| formula | symmetry | system | method | remark | result |
|---|---|---|---|---|---|
| 2-atom Mo cluster on the bare GaAs(110) surface | - | lowest energy found, reactions with the surface allowed | rev-vdW-DF2 | the same calculation in r2SCAN+rVV10 missed its lab check; it reacts with the surface, and a lower structure may well be missing | binding energy per atom relative to isolated adatoms (positive = bound) 0.95 eV; formation energy per atom with respect to bulk metal 2.39 eV; binding energy per atom relative to free atoms (positive = bound) 4.37 eV |
| β-Si3N4 | - | Be_{Si}, -2 charge state, 1 × 10²⁰ defects per cm³, excluding scattering by free carriers, isotropic average | PBEsol (partly with r2SCAN force constants) + T-matrix and Boltzmann transport | the same calculation in r2SCAN missed its lab check on dopants that give free carriers; the defect's scattering is probably a little low; the change in the bonds probably reaches beyond the atoms calculated; this method makes the pure crystal's conductivity far too high | κ_lat at 300 K with the defect modeled as a pure force-constant perturbation 120 W/mK |
| gaseous ScF | - | name: scandium monofluoride | r2SCAN-D4//ωB97X-D3(BJ) | not checked against measurements; not a one-electron transition, so may not be a spectrum's first strong band | ionization energy without geometry relaxation 6.46 eV |
| Al(N(CH3)2)2I/Al3Sc(111) (Al/Sc termination) | - | - | rev-vdW-DF2 | some starts fell apart, so it may be short-lived | Al–I bond distance in the adsorbate 2.57 Å |
| alpha-Al2O3 | #167 | C_{O}-N_{O} pair, charge 0, spin 1/2, about C1 symmetry, nucleus: Al with 5 O at 1.86 to 2.02 Å and 1 C at 1.94 Å, 1.94 Å from the atom with the most spin | r2SCAN on HSE06 geometries | - | e²qQ/h of ²⁷Al -12.9 MHz; spin-up minus spin-down electron count in the atom's Voronoi cell 0.002 electrons |
| gaseous tetraethoxysilane (Si(OEt)4) | - | Si atom (bonded to 4 O), isolated molecule | RPBE ΔSCF on r2SCAN+rVV10 geometries | - | vacuum-referenced Si 2p3/2 core-level binding energy calibrated against one experimental peak 107.31 eV; Si 2p3/2 chemical shift referenced to the silicon atom bonded to 4 H in the free SiH4 molecule 0.21 eV |
| amorphous In-Ga-Zn oxide (In:Ga:Zn = 2:2:1) | - | In atom (bonded to 6 O; 3.89 Å from the defect) at interstitial H (charge -1; as a hydroxyl; nearest metals Zn at 2.5 Å, Ga at 2.5 Å, In at 2.7 Å, Ga at 2.8 Å and Ga at 2.8 Å) | LAK on r2SCAN geometries | such values missed their lab check, which had only other elements; a learned potential made the glass; metals trap two of the electrons, and in HSE06 such forms are almost never as stable as charge +1 | ¹¹⁵In quadrupole coupling C_Q (eQV_zz/h) 149 MHz |
| diamond cubic Si | Fd-3m | Bi on Si's site next to a vacancy of Si, net spin 1 μB at charge 0 and 2 μB at charge -1 | r2SCAN | the spin is unsure; may be a broken-symmetry spin state; such values missed their lab check | free-to-bound emission linewidth at 0 K (electron capture in charge state 0) 0.07 eV; FWHM at 0 K of the luminescence from hole capture by a centre of charge -1 0.08 eV |
| amorphous HfO2 with 6.7 F/nm² | - | reaction Hf* + 4 F* + 2 NH3(g) → Hf vacancy + HfF4(NH3)2(g) at a top Hf atom (originally bonded to 5 F and 1 O), cell area 1.19 nm² | ωB97M-V//r2SCAN+rVV10 | not checked against measurements; one patch of a glass that a learned potential made; the surface is metastable, as it has a lower form | energy change of the overall reaction per etched atom 2.46 eV |
| Ne + Pd system (two neutral atoms in free space) | - | zero of energy at infinitely separated atoms, lowest electronic state obtained | scalar-relativistic ωB97M-V | not checked against measurements | interatomic potential at 0.2 Å 8580.3 eV; interatomic potential at 0.25 Å 5283.0 eV; interatomic potential at 0.3 Å 3445.4 eV; interatomic potential at 0.35 Å 2371.4 eV; interatomic potential at 0.4 Å 1702.7 eV; interatomic potential at 0.45 Å 1243.8 eV |
| polar orthorhombic (Pca21) Hf0.5Zr0.5O2 with Ga on 6.25% of the cation sites and compensating vacancies on 1.56% of the O sites | - | (001) film at +1% biaxial strain, one quasi-random Hf15Zr15Ga2O63 cell, uniform polarization reversal with the polar and spacer layers swapping roles | LDA | the same calculation in r2SCAN+rVV10 missed its lab check; real films switch at far lower fields | E_c (intrinsic, max. path slope, forward) 26.1 MV/cm; ideal coercive field from the steepest point of the switching energy profile, backward 17.6 MV/cm |
| SiC | #216 | C vacancy at the C-core Lomer dislocation, Burgers vector 1/2⟨110⟩, line along ⟨110⟩, glide plane (001), core structure: 5/7 ring, one defect per 12.3 Å of line | HSE06 on r2SCAN geometries | the same calculation in r2SCAN missed its lab check in Si; the crystal between the cell's cores is strongly sheared | binding energy to the dislocation (positive = attractive) at a Fermi level 0.34 eV above the VBM 1.46 eV; binding energy to the dislocation (positive = attractive) at a Fermi level 2.18 eV above the VBM 2.14 eV |
| reaction Ge(GeH3)F2-GeH3 + OH⁻ (Ge-Ge cleavage, aqueous, Ge cluster model) | - | with 3 extra explicit water molecules and 1 M etchant, via an associative route | r2SCAN-D4/SMD//B3LYP-D4 | this method missed its lab check; no saddle was found, so a constrained structure stands in for it; in ωB97M-V/SMD it lies below a neighboring minimum, so is no barrier from that side | ΔG of TS1 for Ge-O bond formation at 25 °C with respect to the separate reactants 25.9 kJ/mol |
| intermediate in the aqueous cleavage of the Si-O bond of SiF-O at a corner of the cage Si4O6, whose other corners bear H (a cluster model of SiO2) by HF | - | 3 further explicit waters, etchant at 1 mol/L, associative path; at this point: adduct | ωB97M-V/SMD//B3LYP-D4 | - | Wiberg bond order between the central Si and the leaving O 0.63; IAO net charge q(Si) of the central atom 1.96 e; leaving-oxygen IAO charge -1.02 e |
| α-cristobalite SiO2(101) with 4.9 single silanols per nm² | - | gain peak (mostly the O-H stretch of OH bonded to Si; the higher in wavenumber of 2 such) in the infrared difference spectrum (after less before, reacting groups only, field normal to the surface, 20 cm-1 line width) of the step O-Hf(C5H5)(NMe2)2* → O-HfH(C5H5)(NMe2)* + MeN=CH2 (earlier: HfCp(NMe2)3 binds at O-H and loses NMe2 as HNMe2), 1.6 nm² cell | r2SCAN+rVV10 | not checked against measurements; the product may have lower forms | gain in integrated IR intensity per cell, taken as that of one line of matching height 220 km/mol |
| NH3 adsorbed on amorphous InGaZnO4 with 6.9 OH per nm² | - | coverage 0.86 per nm², intact | RPA+rSE@PBEsol//r2SCAN+rVV10 | not checked against measurements; one small patch, and a learned potential made the glass; the surface is metastable, as it has a lower form | adsorption energy E_ads (negative = exothermic) -0.98 eV |
| bare Cu(100) | - | ordered monolayer of the thiol C10H5F17S (R-SH → RS* + ½ H2, R = 1H,1H,2H,2H-perfluorodecyl), 3.16 molecules per nm², 1 per cell | r2SCAN+rVV10 on rev-vdW-DF2 geometries | not checked against measurements; without the metal adatoms that real thiolates bind | monolayer formation energy per molecule from the uncoated substrate and the vapor (negative values favorable) -2.59 eV |
| amorphous phase of In-Ga-Zn-O with 1:3:6 cation stoichiometry | - | Zn atom (bonded to 4 O; to 3 O without the defect; 3.53 Å from the defect) at an O vacancy holding one H (charge +1; as H on metal; the missing O was bonded to 1 Ga and 3 Zn; nearest metals Zn at 1.7 Å, Zn at 1.9 Å, Zn at 2.2 Å, Ga at 2.9 Å and Zn at 2.9 Å) | HSE06 on r2SCAN geometries | such values missed their lab check; a learned potential made the glass | ⁶⁷Zn quadrupolar coupling constant C_Q 37.1 MHz |
| wurtzite AlN with Ca on 16.7% of the cation sites and Ti on 16.7% of the cation sites | - | (0001) film at -1% biaxial strain, one quasi-random Al32Ca8Ti8N48 cell | LDA | the same calculation in r2SCAN+rVV10 missed its lab check | basal-plane high-frequency permittivity ε_∞,11, 3 ∥ c 5.61; electronic dielectric constant along [0001] 5.84 |
| an N vacancy near the interface of SiO2 on Si3N4 | - | 1.1 Å into the amorphous Si3N4 from interface 2, at a site bonded to 3 Si | TASK | one site in one model; shallow levels aren't counted; the defect moves or rebonds away from this site | preferred charge state for a Fermi level at the valence band top of amorphous Si3N4 1 e; defect charge state with the Fermi level at the conduction band edge of amorphous Si3N4 -1 e |
| hydrogen interstitial close to the amorphous ZrO2/amorphous SiO2 interface | - | distance to interface 1 = 0.8 Å, in a-SiO2, CN(O) = 1 at q = +1, CN(Zr) = 1 at q = -1 | HSE06 | one site in one model; its depth differs with its charge | net spin moment, q = +1 0.00 μB; shortest bond length of the H atom, to O, charge state +1 0.962 Å; IAO-based partial atomic charge on H at total charge +1 0.41 e |
| polar o-phase (Pca21) ZrO2 (111) film with 6 layers of metal ions and vacuum on both sides | - | bulk polarization along c, pristine surfaces | r2SCAN+rVV10 | not checked against measurements | average cation Bader charge in cation layer 1 (counted from the positive polar surface) 2.64 e; average cation Bader charge in cation layer 2 (counted from the positive polar surface) 2.68 e; average cation Bader charge in cation layer 3 (counted from the positive polar surface) 2.68 e; average cation Bader charge in cation layer 4 (counted from the positive polar surface) 2.68 e; average cation Bader charge in cation layer 5 (counted from the positive polar surface) 2.69 e; average cation Bader charge in cation layer 6 (counted from the positive polar surface) 2.65 e |
| bare Ru(0001) | - | HfCl4 adsorbed on a full inhibitor layer of 1,2,4-triazole (bound by triazole → C2H3N3*; 3.8 per nm²), less one molecule per cell,, 1.57 nm² cell | rev-vdW-DF2//r2SCAN+rVV10 | not checked against measurements | molecular adsorption energy, E(surface + molecule) − E(surface) − E(molecule) -2.28 eV |
| HfN | #225 | Si_{Hf} | r2SCAN | not checked against measurements | heat of solution of silicon (references: bulk Si and bulk Hf) 5.04 eV |
| the aqueous equilibrium [Pd(OH)5(H2O)]⁻ ⇌ [Pd(OH)6]²⁻ + H⁺ | - | - | r2SCAN-D4/SMD//B3LYP-D4 with no outer waters and a literature proton hydration energy | the same calculation in ωB97M-V/SMD missed its lab check; the method's mean absolute error on like measurements is 4.0 log units | acid dissociation exponent at 25 °C 9.6 |
| gaseous Pt(tfac)2 | - | tfac: trifluoroacetylacetonato | PBE0-D3(BJ) | - | permanent electric dipole moment 0.15 D; HOMO energy, E_HOMO -6.77 eV; computed E_gap (HOMO-LUMO) 4.45 eV; E_ZPE 478.9 kJ/mol; standard molar entropy at 298 K 632 J/(mol K); harmonic frequency of the strongest IR band 1653 cm^-1 |
| strontium-doped ZrO2 in the polar Pca2_1 phase, Sr on 3.12% of cation sites with compensating V_O on 1.56% of O sites | - | uniform cation-plane-crossing switching path through Pbcm (oxygen crosses), (001) film, ε_biax = +1%, one quasirandom Zr31SrO63 cell | r2SCAN+rVV10 | - | mean displacement of the anion sublattice relative to the cation sublattice 0.708 Å; average dynamical charge per anion along the switching path -2.04 e |
| the reaction CH3CH2CH2CH2* → CH3CH2CH2CH* + H* on Ni/Si-terminated NiSi(111) | - | - | optB88-vdW//rev-vdW-DF2 | the same calculation in rev-vdW-DF2 missed its lab check; the barrier may be too low, as DFT didn't follow the whole path | reaction barrier measured from the adsorbed reactant 1.45 eV |
| oxygen vacancy (V_O) close to the interface between amorphous HfO2 and amorphous InGaZn4O7 | - | within non-crystalline InGaZn4O7, 1.8 Å from interface no. 1 | r2SCAN | one site in one model; one charge is only metastable; the glass itself may hold the carrier; a lower structure may be missing; the same calculation in HSE06 missed its lab check | +2/0 CTL referenced to the VBM of amorphous InGaZn4O7 2.11 eV |
| amorphous phase of In-Ga-Zn-O with 5:1:6 cation stoichiometry | - | O atom (bonded to 1 In, 1 Ga and 2 Zn; 2.86 Å from the defect) at interstitial H (charge +1; as a hydroxyl; nearest metals Zn at 2.5 Å, In at 2.5 Å, Ga at 2.6 Å, Zn at 2.7 Å and Zn at 3.0 Å) | r2SCAN | not checked against measurements; a learned potential made the glass; includes a lasting rearrangement of the glass; without the cell's charged background, about 0.2 eV higher per unit of positive charge; with the core hole its sign may differ | initial-state O 1s core-level binding energy shift relative to the O average in the defect-free film 0.16 eV; initial-state oxygen 1s core-electron binding energy minus that of the same atom without the defect -0.02 eV |
| gas-phase reaction CrO2Et2 → CrO2HEt + C2H4 | - | - | r2SCAN-D4//PBE0-D3(BJ) | not checked against measurements | enthalpy change of the reaction at 298 K 135.0 kJ/mol |
| fragmentation of NO into nitrogen and oxygen atoms in the vapor phase | - | - | r2SCAN-D4//ωB97X-D3(BJ) | not checked against measurements | bond dissociation energy (BDE) at 0 K 6.46 eV |